{"formula": "Ge2HfSiN4O2", "sg": "#1", "xc": "GGA-PBE", "remark": "doubtful: the cell and its end members may not have kept one structure", "energy relative to the composition-weighted average of GeSiN2O and GeHfN2O in their Cm forms [meV atom⁻¹]": 25.17}